rev-vdW-DF2 gives a single aluminum adatom on a bare MgO(100) surface (remark: the same calculation in r2SCAN+rVV10 missed its lab check on barriers) an adatom migration barrier for hopping in the most favorable direction of 0.379 eV.

r²SCAN ΔSCF on r²SCAN+rVV10 geometries predicts that an N atom (bonded to 2 C and Hf; accepting an H bond from O) of intact adsorbed HfCp(NMe2)3 on amorphous HfO2 with 6.7 OH per nm² (coverage 0.84 per nm²) (remark: not checked against measurements; one small patch, and a learned potential made the glass; at best metastable, as a reacted form is lower; a bond of the surface opens) has a N 1s core-level shift (CLS) vs. N bonded to 2 C and Hf in gas-phase CpHf(NMe2)3, averaged over 3 such atoms of -0.29 eV, a ΔEIS(N 1s) relative to N bonded to 2 C and Hf in gaseous HfCp(NMe2)3, averaged over 3 such atoms of 0.64 eV and a ΔEFS(N 1s) relative to N bonded to 2 C and Hf in gaseous HfCp(NMe2)3, mean over 3 such atoms of -0.93 eV.

ωB97M-V/SMD//B3LYP-D4 predicts that the aqueous reaction of water with the MoO3 model cluster MoO2(OH)-OMoO2OH that breaks the Mo–O bond (4 extra explicit H2O, pure water, hydrolysis reaction) (remark: this method missed its lab check; includes the metal's uptake of water; the metal may hold too few waters; forms with a further bridge, which can be much lower, were left out) has an Eel(reactant complex) − Eel(separated reactants) of -90.1 kJ mol⁻¹, a ΔE_elec(TS, Mo–O cleavage) vs. separated reactants of -47.8 kJ mol⁻¹ and an electronic energy ΔE of the product complex referenced to the free reactants of -72.3 kJ mol⁻¹.

TASK gives missing O atom with S added, near the boundary of amorphous HfO2 on amorphous In2O3 (at a depth of 0.0 Å in amorphous HfO2 from interface 1) (remark: one site in one model; a metastable level in HSE06; the glass itself may hold the carrier; includes a wider rearrangement of the stack; its depth differs with its charge; the same calculation in HSE06 missed its lab check) a thermodynamic charge-state transition energy (+3/+2) measured from the valence band top of amorphous In2O3 of 0.08 eV.

rev-vdW-DF2//r²SCAN+rVV10 predicts that O2 adsorbate on fluorinated anatase TiO2(001), σ(terminal F) = 4.7 nm⁻² (coverage 0.78 × 10¹⁴ cm⁻², molecular state) (remark: not checked against measurements; the real surface's reconstruction is left out) has a binding energy to the surface (negative if bound) of -0.11 eV.

PBEsol ΔSCF on r²SCAN geometries predicts that a substitutional platinum impurity at the hafnium site (Pt_Hf) in hafnium zirconate (space group No. 7) (polar orthorhombic phase, Hf and Zr in alternate (001) planes, charge -4, atom: O with 1 Pt at 2.03 Å, 2 Zr at 2.06 to 2.57 Å, 1 Hf at 2.10 Å and 2 O at 2.52 to 2.53 Å, 2.0 Å from the defect) (remark: such values missed their lab check) has an oxygen 1s core-electron binding energy minus its value at the same site in the defect-free lattice of -0.31 eV and a ΔEB(O 1s) relative to the perfect-crystal O site average of -0.53 eV.

harmonic transition-state theory on rev-vdW-DF2 predicts that the reaction Al(CH3)2Cl* + Ti(CH3)Cl3* → Al(CH3)2Cl2* + Ti(CH3)Cl2* on Al-terminated Al3Ti(110) (remark: this method missed its lab check on barriers; an adsorbate has partly split; further bonds break past the saddle) has a log10(kf/s⁻¹) at 200 °C, per site at unit coverages of 4.7, a log10(kf/s⁻¹) at 300 °C, per site at unit coverages of 6.1 and a log10(kf/s⁻¹) at 400 °C, per site at unit coverages of 7.0.

DD-PBE0 on r²SCAN geometries gives an extra Ti atom in organosilicate glass (SiCOH) with two methyl groups to three Si (charge +2, Fermi level at mid-gap, mean over cells' lowest sites) (remark: not checked against measurements; the glass is a bond-switching model) a dissolution energy with respect to a free Ti atom of -3.78 eV.

r2SCAN meta-GGA gives an O atom (bonded to 2 Ga and 1 Zn; 2.85 Å from the defect) at interstitial H (charge -1; as a hydroxyl; nearest metals Zn at 2.4 Å, Ga at 2.4 Å, Zn at 2.5 Å, Zn at 2.6 Å and Ga at 2.6 Å) in amorphous In-Ga-Zn oxide (In:Ga:Zn = 1:3:6) (remark: such values missed their lab check; a learned potential made the glass; metals trap two of the electrons, and in HSE06 such forms are almost never as stable as charge +1; includes a lasting rearrangement of the glass; the sign means little, as η is near 1) a nuclear quadrupole coupling constant C_Q of ¹⁷O of -4.37 MHz and an asymmetry ηQ of the quadrupole coupling tensor of 1.

r2SCAN meta-GGA predicts that Si-doped AlAs (F-43m, 6.25% of Al sites substituted, 1.4×10²¹ cm⁻³) (periodic neutral impurities, r2SCAN lattice of the undoped host, spin-orbit coupling neglected) (remark: the same calculation in HSE06 missed its lab check) has an electron optical mass of 0.501 m_e and a Drude plasma frequency of 1.94 eV.

r2SCAN meta-GGA predicts that an O atom (bonded to 3 In and 1 Ga; to 2 In and 1 Ga without the defect; 3.30 Å from the defect) at an O vacancy with one H 2.1 Å away (charge -1; as H on metal; the missing O was bonded to 2 In and 1 Ga; the metals nearest to the vacant site are Ga at 1.6 Å, In at 2.0 Å, In at 2.2 Å, In at 3.7 Å and Ga at 3.7 Å) in amorphous ternary oxide containing indium and gallium in a mole ratio of 1 to 1 (remark: such values missed their lab check; a learned potential made the glass; it may ionize in a larger cell; metals trap two of the electrons, and in HSE06 such forms are almost never as stable as charge +1) has a nuclear quadrupole coupling constant C_Q of ¹⁷O of 4.05 MHz and an asymmetry ηQ of the quadrupole coupling tensor of 0.46.

r²SCAN+rVV10 gives an MFM capacitor at V = 0 (film: Pca21 Hf0.5Zr0.5O2 (001), both electrodes: Mo (110)) (8 cation planes thick, ordered alloy, bcc Mo strained to fit the film, abrupt single-domain model, polarization counted from cubic fluorite, polarized from bottom to top, with one added H atom in the bottom electrode, one per 79 Å², neutral cell, planes counted from the interface that the polarization points away from) (remark: not checked against measurements) an average Bader charge of the cations in cation plane 1 of 2.45 e, an average Bader charge of the cations in cation plane 2 of 2.67 e, an average Bader charge of the cations in cation plane 3 of 2.67 e, an average Bader charge of the cations in cation plane 4 of 2.67 e, an average Bader charge of the cations in cation plane 5 of 2.67 e and an average Bader charge of the cations in cation plane 6 of 2.67 e.

r2SCAN meta-GGA predicts that Ca on Al's site next to F on O's site in alpha-Al2O3 (space group R-3c) (charge -2) (remark: such values missed their lab check) has an O 1s BE shift vs. defect-free bulk in the initial-state approximation (single atom 3.1 Å from the defect centre, 2nd highest in value of 3 environments at this distance) of -0.89 eV, an oxygen 1s initial-state core-level shift (CLS) in binding energy with respect to the pristine crystal, for the one atom with the highest value among 3 inequivalent types 3.1 Å from the center of the defect of -0.77 eV, an initial-state ΔBE(O 1s) vs. defect-free crystal (single atom at r = 3.4 Å from defect center) of -1.36 eV and an initial-state ΔBE(O 1s) vs. defect-free crystal (single atom at r = 3.6 Å from defect center) of -0.60 eV.

HSE06 on r²SCAN geometries gives an O atom (bonded to 2 Ga and 1 Zn; 3.47 Å from the defect) at an O vacancy holding one H (charge +1; as H on metal; the missing O was bonded to 1 In, 1 Ga and 1 Zn; nearest metals Ga at 1.9 Å, In at 2.1 Å, Zn at 2.2 Å, Ga at 3.5 Å and Zn at 3.6 Å) in amorphous 1:4:1 indium-gallium-zinc oxide (remark: such values missed their lab check; a learned potential made the glass) a nuclear quadrupole coupling constant C_Q of ¹⁷O of 5.24 MHz.

CCSD(T)//ωB97X-D3(BJ) predicts that the gas-phase dissociation ZnEt(iPr) → Zn(iPr) + C2H5 (remark: not checked against measurements) has a bond dissociation energy D_0 of 2.85 eV.

PBEsol on HSE06 geometries predicts that a substitutional mercury impurity at the germanium site (Hg_Ge) in rutile germanium(IV) oxide (Q = 0, S = 1, pseudo-D2h symmetry) has a sum of Ge atomic spin populations of 0.01 electrons, a sum of Hg atomic spin populations of 0.50 electrons and a sum of O atomic spin populations of 1.48 electrons.

HSE06 ΔSCF on r²SCAN geometries predicts that the nitrogen–fluorine complex (N_O–F_O) in C-type scandium sesquioxide (charge 0, atom: Sc with 1 N at 2.03 Å, 4 O at 2.03 to 2.21 Å and 1 F at 2.33 Å, 2.0 Å from the defect) (remark: such values missed their lab check, which had only other elements) has a scandium 2p core-electron binding energy minus its value at the same site in the defect-free lattice of -0.62 eV and a ΔEB(Sc 2p) relative to the perfect-crystal Sc site average of -0.65 eV.

transition-state theory with Eckart tunneling on PBE0-D3(BJ)//ωB97X-D3(BJ) predicts that the gas-phase silylation Ru(CH2CHCH2)2(cod) + Si2H6 → Ru(CH2CHCH2)(SiH3)(cod) + SiH3CH2CHCH2 (cod: 1,5-cyclooctadiene) (remark: not checked against measurements; part of the path wasn't followed, so the barrier may be higher; a far lower saddle may exist; another path may be far faster) has a log10 rate constant (cm3 molecule-1 s-1, 100 °C, high-P limit) of -30.3, a log10 rate constant (cm3 molecule-1 s-1, 200 °C, high-P limit) of -26.9, a log10 rate constant (cm3 molecule-1 s-1, 300 °C, high-P limit) of -24.6 and a log10 rate constant (cm3 molecule-1 s-1, 400 °C, high-P limit) of -23.0.

r2SCAN meta-GGA predicts that one Sb interstitial in carbon-doped oxide (SiCOH) with a methyl-to-Si ratio of 1/3 (charge state +1, EF at midgap, averaged over the lowest-energy site of each cell) (remark: not checked against measurements; the glass is a bond-switching model) has a solution energy referenced to bulk Sb of 2.82 eV and a dissolution energy with respect to a free Sb atom of 0.28 eV.

r2SCAN meta-GGA gives (100) cleavage with Ni replacing Ti atoms at the fracture plane in titanium(III) nitride (space group No. 225) (1 Ni per 4 primitive 2D cells (2.79 nm⁻²), neutral cell, 2.12 Å interlayer gap at the cut, mixed Ti/N termination on both sides, unseparated crystal containing Ni) a QTAIM atomic charge q(Ni) of 0.59 e, a d_min(Ni-N) of 1.909 angstrom and an expansion perpendicular to the sheet of 0.03 angstrom.

HSE06-D3(BJ)//r²SCAN+rVV10 gives the etch step (*Ge)(*Si)(*SiH)GeH + H(g) → (*Ge)(*SiH)GeH2 + *Si• (H• breaking the Ge-Si back bond, from the Ge side) on (100)-oriented Si0.5Ge0.5 with a 2×1 surface whose dimer atoms each carry one H (at a site with one Ge that starts bonded to H at 1.54, Si at 2.40, Si at 2.46 and Ge at 2.44 Å, whose 2.40 Å bond breaks, 1.22 nm² cell) (remark: its k-points omit Γ, so the gap may be too wide; one random arrangement of the alloy) a calculated initial thin-slab band gap including surface states of 2.07 eV, a position of the slab's highest filled level prior to reaction, with the vacuum level set to zero of -5.26 eV, a position of the slab's lowest empty level prior to reaction, with the vacuum level set to zero of -3.19 eV and a calculated energy gap Eg of the thin slab with its surface states after reaction, before product desorption of 1.14 eV.

r²SCAN+rVV10 on r²SCAN geometries predicts that a single extra Co atom in B- and P-containing silicate glass (BPSG) with 3 B and 2 P per 14 Si (charge state q = 0, lowest-energy site per supercell, averaged over supercells) (remark: not checked against measurements; the glass is a bond-switching model) has a solution energy referenced to bulk Co of 2.15 eV and a dissolution energy with respect to a free Co atom of -2.74 eV.

PBEsol (partly with r²SCAN force constants) + T-matrix and Boltzmann transport gives the carbon interstitial (C_i) in zinc monoxide (defect charge +1, spin moment 1 μB, n_def = 1×10²⁰ cm⁻³, scattering by free carriers excluded, direction-averaged) (remark: the same calculation in r2SCAN missed its lab check on dopants that give free carriers; the defect's scattering is probably a little low; leaves out scattering by the defect's spin or reorientation; from a small supercell, whose images affect the defect strongly; rough, as an atom is too loosely held to be harmonic) a lattice thermal conductivity at 300 K with a boundary scattering length of 20 nm of 8.22 W/(m K), a lattice thermal conductivity at 300 K with a boundary scattering length of 100 nm of 14.1 W/(m K) and a lattice thermal conductivity at 300 K with a boundary scattering length of 1000 nm of 21.4 W/(m K).

transition-state theory on rev-vdW-DF2//r²SCAN+rVV10 predicts that the reaction Ga(CH3)2* + H* → GaCH3* + CH4(g) (elimination from an adsorbed fragment; the group's CH3 leaves with the other site's H) at two bonded surface atoms (Al-H and N-Ga(CH3)2) on otherwise clean AlN(10-10) (1.23 nm² cell) (remark: not checked against measurements; the forward barrier counts from a state in which a bond has already changed; the surface rearranged as it relaxed) has a common logarithm of the rate constant in s⁻¹ for going from an intermediate over the barrier at 1100 °C of 8.4, a common logarithm of the rate constant in s⁻¹ for going from an intermediate over the barrier at 1350 °C of 9.2 and a common logarithm of the rate constant in s⁻¹ for going from an intermediate over the barrier at 1600 °C of 9.9.

HSE06 hybrid DFT predicts that K on Ga's site in beta-Ga2O3 (space group C2/m) (charge -1, spin 1/2, on the Ga site with 6 O at a mean 2.00 Å, about C1 symmetry, nucleus: K with 7 O at 2.29 to 2.99 Å, part of the defect, 2.35 Å from the atom with the most spin) (remark: this charge is never the stable one) has a CQ(³⁹K) of 7.66 MHz, an asymmetry of the EFG tensor of 0.54, a spin density integrated over the atom's Voronoi cell of 0.025 electrons, a PAW-sphere s spin population of the atom of 0.001 electrons, a PAW-sphere p spin population of the atom of 0.017 electrons and a d contribution to the site's PAW-sphere spin magnetisation of 0.002 electrons.

LAK on r²SCAN geometries gives an H atom (neighbours Ga at 1.54 Å (which has 3 O); nearest O at 2.26 and 2.53 Å) at an O vacancy with one H 3.9 Å away (charge 0; as H on metal; the missing O was bonded to 1 In and 2 Ga; the metals nearest to the vacant site are Ga at 1.4 Å, In at 2.2 Å, In at 2.5 Å, In at 2.6 Å and In at 3.6 Å) in amorphous ternary oxide containing indium and gallium in a mole ratio of 3 to 1 (remark: not checked against measurements; a learned potential made the glass; this form is never the stable one in HSE06) an isotropic hyperfine coupling a_iso(¹H) of 15.1 MHz, a smallest-magnitude principal value of the ¹H hyperfine tensor of 13.6 MHz, a middle eigenvalue of the ¹H hyperfine matrix (ordered by magnitude) of 14.6 MHz and a ¹H HFCC (largest-magnitude principal component) of 17.3 MHz.

ωB97M-V//ωB97X-D3(BJ) gives the reactant complex (RC) of the protolysis Zn(C2H5)(OH)(g) + H2O(g) → Zn(OH)2(g) + C2H6(g) (in the singlet electronic state) (remark: not checked against measurements) an enthalpy relative to the separated reactants at 298 K of -44.7 kJ mol⁻¹.

r2SCAN meta-GGA gives an O atom (bonded to 4 In; 2.98 Å from the defect) at an O vacancy (charge 0; the missing O was bonded to 4 In; nearest metals In at 1.7 Å, In at 2.4 Å, In at 2.5 Å, In at 2.8 Å and Zn at 3.7 Å) in amorphous ternary oxide containing indium and zinc in a mole ratio of 2 to 1 (remark: such values missed their lab check; a learned potential made the glass; includes a lasting rearrangement of the glass) a nuclear quadrupole coupling constant C_Q of ¹⁷O of 2.68 MHz and an asymmetry ηQ of the quadrupole coupling tensor of 0.70.

RPBE//rev-vdW-DF2 gives H2O adsorbed on Rh(111) precovered with 2.5 Me-amd per nm² (1.57 nm² cell, Me-amd: N,N'-dimethylacetamidinate) (remark: the same calculation in rev-vdW-DF2 missed its lab check on clean surfaces) a ΔE_ads (negative for stable adsorption) of -0.20 eV.

ωB97X-D3(BJ) gives the association complex formed by SnH2(CH3)2 and BH3 in the gas phase before they exchange ligands to yield SnH3(CH3) and BH2CH3 (in the singlet electronic state) a B–C distance (bond formed in the reaction) of 3.44 angstrom and a Mayer bond order of the B–C bond formed in the reaction of 0.00.

harmonic transition-state theory on optB88-vdW//rev-vdW-DF2 predicts that the splitting of adsorbed Ta(NH2)I4 into adsorbed Ta(NH2)I3 and one iodine adatom on the nitrogen-terminated (10-11) plane of epsilon-phase TaN (remark: the same calculation in rev-vdW-DF2 missed its lab check on barriers) has a log10 k_fwd (s⁻¹) at 200 °C of 11.8, a log10 k_fwd (s⁻¹) at 300 °C of 11.9, a log10 k_fwd (s⁻¹) at 400 °C of 11.9 and a log10 of the backward rate constant in site⁻¹ s⁻¹ at 300 °C and unit coverages of 0.6.

GGA-PBEsol predicts that La-V co-doped Pbcn HfO2 (6.25 cat.% La, 6.25 cat.% V) (0 GPa, Hf28La2V2O64 quasirandom supercell, single configuration) (remark: not checked against measurements) has a ΔE vs. Pca2_1 of 30.4 meV per formula unit.